Simulation summary

| Compound | Space group | Functional | Remark | Compression modulus [GPa] |
|---|---|---|---|---|
| tetragonal RaBe2P2 | I4/mmm | PET-MAD-S 1.6 (machine-learned potential) | - | 62 |
| rhombohedral Cd4ZnS4Te | R3m | PET-OMAD-S+D3(BJ) (machine-learned potential) | - | 61 |
| monoclinic Ga6Te3SeS2 | Cm | rVV10 | - | 25 |
| tetragonal Ca3Ag2 | P4/mbm | DFT-PBEsol | - | 36 |
| monoclinic CuZnGaS3 | Cm | PET-OMat-S (machine-learned potential) | - | 72 |
| tetragonal CaPt2Ga2 | I4/mmm | PET-OMat-S (machine-learned potential) | - | 93 |
| LaNiCu2 | R3m | PET-OMat-S (machine-learned potential) | - | 79 |
| orthorhombic Ta2Mo4RuIr | Pmmm | PET-OMat-S (machine-learned potential) | - | 245 |
| Sn2PtS4Se2 | Cm | rVV10 | doubtful: it relaxed to a cell whose proportions differ from the given one's by over 8% | 40 |
| Ga2PbBr6 | R3 | DFT (LDA) | - | 21 |
| orthorhombic Ca3HfTi2Ir3Ga3 | Imm2 | DFT-r2SCAN | - | 132 |
| tetragonal NbMoCr2C2 | P4mm | DFT-PBEsol | - | 289 |